r2SCAN+rVV10 predicts that C16H18NPS2 (P-1) has a volume per atom of 10 Å3/atom.